Simulation summary

Formula	Case	Theory	Remark	Result
amorphous In-Ga-Zn oxide (In:Ga:Zn = 1:2:1)	O atom (bonded to 1 In and 2 Ga at 1.85 to 2.11 Å), defect-free, quenched sample 2	LAK on r2SCAN geometries	such values missed their lab check; a learned potential made the glass	quadrupole coupling C_Q of ¹⁷O 5.59 MHz
amorphous 3:1:2 indium-gallium-zinc oxide	O atom (bonded to 2 In, 1 Ga and 1 Zn; 2.79 Å from the defect) at interstitial H (charge -1; as H on metal; nearest metals In at 1.8 Å, In at 2.1 Å, Zn at 2.6 Å, Ga at 3.1 Å and In at 3.2 Å)	HSE06 on r2SCAN geometries	such values missed their lab check; a learned potential made the glass; usually not the lowest form at this charge	quadrupole coupling C_Q of ¹⁷O -2.30 MHz
amorphous 1:3:2 indium-gallium-zinc oxide	O atom (bonded to 2 In and 1 Ga; 3.81 Å from the defect) at an O vacancy holding one H (charge +1; as H on metal; the missing O was bonded to 1 In and 2 Ga; nearest metals Ga at 1.9 Å, Ga at 1.9 Å, In at 2.7 Å, Zn at 3.4 Å and In at 3.5 Å)	r²SCAN	such values missed their lab check; a learned potential made the glass	quadrupole coupling C_Q of ¹⁷O 5.89 MHz; field-gradient asymmetry η 0.36
amorphous In-Ga-Zn oxide (In:Ga:Zn = 5:1:6)	O atom (bonded to 1 In and 3 Zn at 1.92 to 2.12 Å), defect-free, quenched sample 3	r²SCAN	such values missed their lab check; a learned potential made the glass	quadrupole coupling C_Q of ¹⁷O -2.50 MHz; field-gradient asymmetry η 0.85
amorphous 2:1:1 indium-gallium-zinc oxide	O atom (bonded to 2 In and 2 Zn; 3.87 Å from the defect) at interstitial H (charge +1; as a hydroxyl; nearest metals Zn at 2.4 Å, In at 2.6 Å, Zn at 2.6 Å, Ga at 2.7 Å and In at 2.8 Å)	HSE06 on r2SCAN geometries	such values missed their lab check; a learned potential made the glass; includes a lasting rearrangement of the glass	quadrupole coupling C_Q of ¹⁷O 3.70 MHz
amorphous Ga-Zn oxide (Ga:Zn = 5:1)	O atom (bonded to 2 Ga and 1 Zn; 3.69 Å from the defect) at interstitial H (charge +1; as a hydroxyl; nearest metals Ga at 2.5 Å, Ga at 2.5 Å, Zn at 2.6 Å, Zn at 2.9 Å and Ga at 3.1 Å)	HSE06 on r2SCAN geometries	such values missed their lab check; a learned potential made the glass	quadrupole coupling C_Q of ¹⁷O 5.84 MHz
low-density a-InGaZnO$_4$ model with ρ = 4.75 g·cm⁻³	O atom (of a hydroxyl; neighbours Zn at 1.96 Å (which has 4 O), In at 2.22 Å (5 O); H at 0.963 Å; 0.96 Å from the defect) at interstitial H (charge -1; as a hydroxyl; nearest metals Zn at 2.4 Å, In at 2.7 Å, Ga at 3.0 Å, Zn at 3.4 Å and Zn at 4.0 Å)	LAK on r2SCAN geometries	such values missed their lab check; a learned potential made the glass; metals trap two of the electrons, and in HSE06 such forms are almost never as stable as charge +1; includes a lasting rearrangement of the glass	quadrupole coupling C_Q of ¹⁷O -7.51 MHz; field-gradient asymmetry η 0.46
amorphous In-Zn oxide (In:Zn = 1:2)	O atom (bonded to 2 In and 2 Zn at 1.92 to 2.41 Å), defect-free, quenched sample 2	r²SCAN	such values missed their lab check; a learned potential made the glass	quadrupole coupling C_Q of ¹⁷O 3.36 MHz; field-gradient asymmetry η 0.18
a-In-Zn-O (cation ratio In:Zn = 1:3)	O atom (bonded to 1 In and 3 Zn; 2.74 Å from the defect) at interstitial H (charge -1; as H on metal; nearest metals Zn at 1.6 Å, Zn at 1.9 Å, In at 2.7 Å, Zn at 2.9 Å and Zn at 2.9 Å)	r²SCAN	such values missed their lab check; a learned potential made the glass; usually not the lowest form at this charge; includes a lasting rearrangement of the glass	quadrupole coupling C_Q of ¹⁷O -2.87 MHz; field-gradient asymmetry η 0.36
amorphous 2:2:1 indium-gallium-zinc oxide	O atom (bonded to 2 In and 1 Ga; 3.46 Å from the defect) at interstitial H (charge -1; as H on metal; nearest metals Ga at 1.6 Å, In at 1.9 Å, Ga at 2.7 Å, Zn at 3.1 Å and Ga at 3.2 Å)	HSE06 on r2SCAN geometries	such values missed their lab check; a learned potential made the glass; usually not the lowest form at this charge	quadrupole coupling C_Q of ¹⁷O 5.04 MHz
amorphous In-Ga oxide (In:Ga = 3:1)	O atom (bonded to 2 In and 1 Ga; 3.11 Å from the defect) at an O vacancy holding one H (charge -1; as H on metal; the missing O was bonded to 4 In; nearest metals Ga at 1.6 Å, In at 2.2 Å, In at 2.3 Å, In at 2.6 Å and In at 3.7 Å)	r²SCAN	such values missed their lab check; a learned potential made the glass; it may ionize in a larger cell; metals trap two of the electrons, and in HSE06 such forms are almost never as stable as charge +1	quadrupole coupling C_Q of ¹⁷O 5.28 MHz; field-gradient asymmetry η 0.31
amorphous 10:1:1 indium-gallium-zinc oxide	O atom (bonded to 4 In; 3.42 Å from the defect) at an O vacancy holding one H (charge -1; as H on metal; the missing O was bonded to 3 In; nearest metals In at 2.1 Å, In at 2.2 Å, In at 2.4 Å, Ga at 2.9 Å and In at 3.5 Å)	r²SCAN	such values missed their lab check; a learned potential made the glass; it may ionize in a larger cell; metals trap two of the electrons, and in HSE06 such forms are almost never as stable as charge +1; includes a lasting rearrangement of the glass	quadrupole coupling C_Q of ¹⁷O 2.21 MHz; field-gradient asymmetry η 0.88